adsorbed HN(CH$_3$)$_2$ on Si-terminated tetragonal MoSi$_2$(112) was studied in detailed balance with unit sticking on rev-vdW-DF2 (remark: this method missed its lab check on binding energies), where its log10 of the desorption rate constant in s⁻¹ (200 °C) equals 3.0, its log10 of the desorption rate constant in s⁻¹ (300 °C) equals 5.3 and its log10 of the desorption rate constant in s⁻¹ (400 °C) equals 7.0.
Within detailed balance with unit sticking on optB88-vdW//rev-vdW-DF2, HCHO adsorbed on the Ru (10$\bar{1}$5) facet (remark: the same calculation in rev-vdW-DF2 missed its lab check on binding energies) is found to have a log10 of the desorption rate constant in s⁻¹ (200 °C) of -1.7, a log10 of the desorption rate constant in s⁻¹ (300 °C) of 1.4 and a log10 of the desorption rate constant in s⁻¹ (400 °C) of 3.6.
Within detailed balance with unit sticking on r2SCAN+rVV10//rev-vdW-DF2, CH$_3$N(CH$_3$)CH$_2$CHNCH$_3$ on the Ni/Si-terminated (111) surface of NiSi (remark: the same calculation in rev-vdW-DF2 missed its lab check on binding energies) is found to have a log10 of the desorption rate constant in s⁻¹ (200 °C) of -12.0, a log10 of the desorption rate constant in s⁻¹ (300 °C) of -6.4 and a log10 of the desorption rate constant in s⁻¹ (400 °C) of -2.5.
Within detailed balance with unit sticking on r2SCAN+rVV10//rev-vdW-DF2, the CH$_2$CH$_2$CH$_2$CH$_2$CH$_2$CH$_2$CHCH ring adsorbed on Ir(211) (remark: the same calculation in rev-vdW-DF2 missed its lab check on binding energies) is found to have a log10 of the desorption rate constant in s⁻¹ (200 °C) of -11.6, a log10 of the desorption rate constant in s⁻¹ (300 °C) of -6.4 and a log10 of the desorption rate constant in s⁻¹ (400 °C) of -2.8.
Within detailed balance with unit sticking on rev-vdW-DF2, SiCl$_3$CH$_3$ on Si-terminated Mo$_3$Si(110) (remark: this method missed its lab check on binding energies) is found to have a log10 of the desorption rate constant in s⁻¹ (200 °C) of 11.6, a log10 of the desorption rate constant in s⁻¹ (300 °C) of 12.3 and a log10 of the desorption rate constant in s⁻¹ (400 °C) of 12.8.
MoO3 adsorbed on Mo(110) was studied in detailed balance with unit sticking on rev-vdW-DF2 (remark: this method missed its lab check on binding energies; some starts fell apart, so it may be short-lived), where its log10 of the desorption rate constant in s⁻¹ (200 °C) equals -47.3, its log10 of the desorption rate constant in s⁻¹ (300 °C) equals -35.9 and its log10 of the desorption rate constant in s⁻¹ (400 °C) equals -28.0.
Within detailed balance with unit sticking on optB88-vdW//rev-vdW-DF2, the SiBr$_3$CH$_3$–TiSi$_2$(131) adsorption system (Strukturbericht C54 substrate, Si/Ti termination, Miller indices in the a < b < c setting) (remark: the same calculation in rev-vdW-DF2 missed its lab check on binding energies) is found to have a log10 of the desorption rate constant in s⁻¹ (200 °C) of 3.9, a log10 of the desorption rate constant in s⁻¹ (300 °C) of 6.1 and a log10 of the desorption rate constant in s⁻¹ (400 °C) of 7.6.
SiO on Si-terminated NbSi$_2$(10$\bar{1}$2) was studied in detailed balance with unit sticking on rev-vdW-DF2 (remark: this method missed its lab check on binding energies), where its log10 of the desorption rate constant in s⁻¹ (200 °C) equals -12.1, its log10 of the desorption rate constant in s⁻¹ (300 °C) equals -7.2 and its log10 of the desorption rate constant in s⁻¹ (400 °C) equals -3.7.
Within detailed balance with unit sticking on optB88-vdW//rev-vdW-DF2, SiH$_3$F on Si-terminated CoSi$_2$(111) (remark: the same calculation in rev-vdW-DF2 missed its lab check on binding energies) is found to have a log10 of the desorption rate constant in s⁻¹ (200 °C) of 12.0, a log10 of the desorption rate constant in s⁻¹ (300 °C) of 12.3 and a log10 of the desorption rate constant in s⁻¹ (400 °C) of 12.6.
Within detailed balance with unit sticking on rev-vdW-DF2, ZnF$_2$ adsorbed on the Rh (111) facet (remark: this method missed its lab check on binding energies; some starts fell apart, so it may be short-lived) is found to have a log10 of the desorption rate constant in s⁻¹ (200 °C) of 1.3, a log10 of the desorption rate constant in s⁻¹ (300 °C) of 3.6 and a log10 of the desorption rate constant in s⁻¹ (400 °C) of 5.1.
CH3Cl adsorbed on Al-terminated RuAl(100) was studied in detailed balance with unit sticking on optB88-vdW//rev-vdW-DF2 (remark: the same calculation in rev-vdW-DF2 missed its lab check on binding energies), where its log10 of the desorption rate constant in s⁻¹ (200 °C) equals 10.8, its log10 of the desorption rate constant in s⁻¹ (300 °C) equals 11.3 and its log10 of the desorption rate constant in s⁻¹ (400 °C) equals 11.7.
Cu(hfac)2 adsorbed on Cu(111) (hfac: hexafluoroacetylacetonate) was studied in detailed balance with unit sticking on optB88-vdW//rev-vdW-DF2 (remark: the same calculation in rev-vdW-DF2 missed its lab check on binding energies), where its log10 of the desorption rate constant in s⁻¹ (200 °C) equals -3.8, its log10 of the desorption rate constant in s⁻¹ (300 °C) equals -0.1 and its log10 of the desorption rate constant in s⁻¹ (400 °C) equals 2.4.
Pt(MeCp)(CH3)3 adsorbed on Si-terminated PtSi(011) (axes b < a < c) was studied in detailed balance with unit sticking on optB88-vdW//rev-vdW-DF2 (remark: the same calculation in rev-vdW-DF2 missed its lab check on binding energies), where its log10 of the desorption rate constant in s⁻¹ (200 °C) equals 7.0, its log10 of the desorption rate constant in s⁻¹ (300 °C) equals 8.9 and its log10 of the desorption rate constant in s⁻¹ (400 °C) equals 10.2.
Within detailed balance with unit sticking on rev-vdW-DF2, TaCl$_5$ on Al-terminated Al$_3$Ta(110) (remark: this method missed its lab check on binding energies) is found to have a log10 of the desorption rate constant in s⁻¹ (200 °C) of -6.3, a log10 of the desorption rate constant in s⁻¹ (300 °C) of -2.2 and a log10 of the desorption rate constant in s⁻¹ (400 °C) of 0.6.